{"formula": "La2CF", "sg": "No. 166", "xc": "DFT-r2SCAN", "elastic modulus c11 [GPa]": 156, "elastic modulus c12 [GPa]": 52.8, "elastic modulus c13 [GPa]": 58.8, "elastic modulus c33 [GPa]": 92.7, "elastic modulus c44 [GPa]": 50.3, "elastic modulus c14 [GPa]": 13.6}
{"formula": "RhSr2SbO6", "sg": "No. 14", "xc": "DFT-r2SCAN", "elastic modulus c46 [GPa]": -4.3}
{"formula": "WSrN3", "sg": "No. 1", "xc": "DFT-r2SCAN", "elastic modulus c45 [GPa]": -7.3, "elastic modulus c46 [GPa]": 2.8, "elastic modulus c56 [GPa]": 15.0}
{"formula": "YbCoC2", "sg": "Amm2", "xc": "DFT-r2SCAN", "elastic modulus c11 [GPa]": 179, "elastic modulus c12 [GPa]": 57.8, "elastic modulus c13 [GPa]": 85.3, "elastic modulus c22 [GPa]": 416, "elastic modulus c23 [GPa]": 148, "elastic modulus c33 [GPa]": 331}
{"formula": "PdSi3P2", "sg": "No. 1", "xc": "DFT-r2SCAN", "elastic modulus c44 [GPa]": 77.1, "elastic modulus c55 [GPa]": 111, "elastic modulus c66 [GPa]": 97.3, "elastic modulus c14 [GPa]": 10.3, "elastic modulus c15 [GPa]": 4.3, "elastic modulus c16 [GPa]": -13.2}
{"formula": "Al3V2Ti", "sg": "No. 65", "xc": "DFT-r2SCAN", "elastic modulus c44 [GPa]": 133, "elastic modulus c55 [GPa]": 123, "elastic modulus c66 [GPa]": 104}
{"formula": "Ni2Ti", "sg": "No. 139", "xc": "DFT-r2SCAN", "remark": "elastically unstable", "elastic modulus c11 [GPa]": 195, "elastic modulus c12 [GPa]": 231, "elastic modulus c13 [GPa]": 141, "elastic modulus c33 [GPa]": 295, "elastic modulus c44 [GPa]": 76.1, "elastic modulus c66 [GPa]": 121}
{"formula": "CuIr2Ca8", "sg": "No. 8", "xc": "DFT-r2SCAN", "elastic modulus c11 [GPa]": 64.7, "elastic modulus c12 [GPa]": 17.2, "elastic modulus c13 [GPa]": 16.3, "elastic modulus c22 [GPa]": 63.3, "elastic modulus c23 [GPa]": 20.5, "elastic modulus c33 [GPa]": 45.2}
{"formula": "In3Sb", "sg": "Pmmm", "xc": "r2SCAN+rVV10", "elastic modulus c44 [GPa]": 21.9, "elastic modulus c55 [GPa]": 8.9, "elastic modulus c66 [GPa]": 6.6}
{"formula": "Mg2Ni2Sn", "sg": "Immm", "xc": "DFT-r2SCAN", "elastic modulus c11 [GPa]": 198, "elastic modulus c12 [GPa]": 74.6, "elastic modulus c13 [GPa]": 62.5, "elastic modulus c22 [GPa]": 194, "elastic modulus c23 [GPa]": 48.3, "elastic modulus c33 [GPa]": 99.4}
{"formula": "Y2MgPtO6", "sg": "P21/c", "xc": "DFT-r2SCAN", "elastic modulus c11 [GPa]": 265, "elastic modulus c12 [GPa]": 151, "elastic modulus c13 [GPa]": 111, "elastic modulus c22 [GPa]": 309, "elastic modulus c23 [GPa]": 132, "elastic modulus c33 [GPa]": 268}
{"formula": "Ca2MnRh3Ge4", "sg": "P-4m2", "xc": "DFT-r2SCAN", "elastic modulus c11 [GPa]": 134, "elastic modulus c12 [GPa]": 85.1, "elastic modulus c13 [GPa]": 98.8, "elastic modulus c33 [GPa]": 151, "elastic modulus c44 [GPa]": 42.6, "elastic modulus c66 [GPa]": 32.8}
{"formula": "SnIn4Ca", "sg": "No. 63", "xc": "DFT-r2SCAN", "elastic modulus c11 [GPa]": 71.0, "elastic modulus c12 [GPa]": 30.9, "elastic modulus c13 [GPa]": 31.1, "elastic modulus c22 [GPa]": 66.1, "elastic modulus c23 [GPa]": 32.1, "elastic modulus c33 [GPa]": 58.7}
{"formula": "Y3Ir2Si2", "sg": "Cmcm", "xc": "DFT-r2SCAN", "elastic modulus c44 [GPa]": 60.0, "elastic modulus c55 [GPa]": 76.7, "elastic modulus c66 [GPa]": 55.0}
{"formula": "Ag2Al5", "sg": "C2/m", "xc": "DFT-r2SCAN", "elastic modulus c11 [GPa]": 147, "elastic modulus c12 [GPa]": 66.9, "elastic modulus c13 [GPa]": 70.8, "elastic modulus c22 [GPa]": 166, "elastic modulus c23 [GPa]": 72.2, "elastic modulus c33 [GPa]": 154}
{"formula": "Ti3Cu2Ga", "sg": "P4/mmm", "xc": "DFT-r2SCAN", "elastic modulus c11 [GPa]": 203, "elastic modulus c12 [GPa]": 67.6, "elastic modulus c13 [GPa]": 113, "elastic modulus c33 [GPa]": 185, "elastic modulus c44 [GPa]": 97.2, "elastic modulus c66 [GPa]": 45.9}
{"formula": "Pd9Cr2V", "sg": "No. 123", "xc": "DFT-r2SCAN", "elastic modulus c11 [GPa]": 218, "elastic modulus c12 [GPa]": 151, "elastic modulus c13 [GPa]": 145, "elastic modulus c33 [GPa]": 217, "elastic modulus c44 [GPa]": 96.0, "elastic modulus c66 [GPa]": 103}
{"formula": "AlCd2LiTe4", "sg": "No. 82", "xc": "r2SCAN+rVV10", "elastic modulus c16 [GPa]": -0.4}
{"formula": "ZrGeF6", "sg": "No. 225", "xc": "DFT-r2SCAN", "elastic modulus c11 [GPa]": 138, "elastic modulus c12 [GPa]": 27.2, "elastic modulus c44 [GPa]": 6.1}
{"formula": "C9H8BrNO2", "sg": "No. 2", "xc": "r2SCAN+rVV10", "elastic modulus c45 [GPa]": 4.3, "elastic modulus c46 [GPa]": -0.7, "elastic modulus c56 [GPa]": -1.7}
{"formula": "CsZn4(BO3)(PO4)2", "sg": "P21/m", "xc": "DFT-r2SCAN", "elastic modulus c11 [GPa]": 105, "elastic modulus c12 [GPa]": 44.0, "elastic modulus c13 [GPa]": 33.4, "elastic modulus c22 [GPa]": 96.9, "elastic modulus c23 [GPa]": 30.2, "elastic modulus c33 [GPa]": 76.6}
{"formula": "Mg2NiSn2", "sg": "C2/m", "xc": "DFT-r2SCAN", "elastic modulus c46 [GPa]": -0.4}
{"formula": "MoNb6Ti2", "sg": "No. 2", "xc": "DFT-r2SCAN", "elastic modulus c24 [GPa]": 3.5, "elastic modulus c25 [GPa]": -7.1, "elastic modulus c26 [GPa]": 6.5, "elastic modulus c34 [GPa]": -0.2, "elastic modulus c35 [GPa]": 4.2, "elastic modulus c36 [GPa]": -7.8}
{"formula": "C12H36Cl3CrO6S6", "sg": "R-3", "xc": "r2SCAN+rVV10", "elastic modulus c15 [GPa]": 0.6}
{"formula": "AlCrGe", "sg": "No. 43", "xc": "DFT-r2SCAN", "elastic modulus c44 [GPa]": 64.3, "elastic modulus c55 [GPa]": 48.8, "elastic modulus c66 [GPa]": 69.4}
{"formula": "LaZnIn", "sg": "P63/mmc", "xc": "DFT-r2SCAN", "elastic modulus c11 [GPa]": 135, "elastic modulus c12 [GPa]": 33.0, "elastic modulus c13 [GPa]": 38.6, "elastic modulus c33 [GPa]": 67.8, "elastic modulus c44 [GPa]": 48.4}
{"formula": "Ti3HfN", "sg": "No. 31", "xc": "DFT-r2SCAN", "elastic modulus c44 [GPa]": 79.7, "elastic modulus c55 [GPa]": 87.3, "elastic modulus c66 [GPa]": 17.3}
{"formula": "Ni4Ti2HfAs4", "sg": "No. 6", "xc": "DFT-r2SCAN", "elastic modulus c11 [GPa]": 219, "elastic modulus c12 [GPa]": 105, "elastic modulus c13 [GPa]": 104, "elastic modulus c22 [GPa]": 237, "elastic modulus c23 [GPa]": 116, "elastic modulus c33 [GPa]": 272}
{"formula": "C6H16ClN", "sg": "No. 159", "xc": "r2SCAN+rVV10", "elastic modulus c11 [GPa]": 24.8, "elastic modulus c12 [GPa]": 11.4, "elastic modulus c13 [GPa]": 3.2, "elastic modulus c33 [GPa]": 30.3, "elastic modulus c44 [GPa]": 0.6, "elastic modulus c15 [GPa]": 0.1}
{"formula": "MnPrSi", "sg": "No. 129", "xc": "DFT-r2SCAN", "elastic modulus c11 [GPa]": 149, "elastic modulus c12 [GPa]": 30.9, "elastic modulus c13 [GPa]": 47.9, "elastic modulus c33 [GPa]": 106, "elastic modulus c44 [GPa]": 52.4, "elastic modulus c66 [GPa]": 66.5}
{"formula": "V2ScYO8", "sg": "No. 119", "xc": "DFT-r2SCAN", "elastic modulus c11 [GPa]": 258, "elastic modulus c12 [GPa]": 64.1, "elastic modulus c13 [GPa]": 97.6, "elastic modulus c33 [GPa]": 321, "elastic modulus c44 [GPa]": 44.5, "elastic modulus c66 [GPa]": 24.6}
{"formula": "YNi3ZnB", "sg": "P6/mmm", "xc": "DFT-r2SCAN", "elastic modulus c11 [GPa]": 249, "elastic modulus c12 [GPa]": 109, "elastic modulus c13 [GPa]": 91.5, "elastic modulus c33 [GPa]": 305, "elastic modulus c44 [GPa]": 64.2}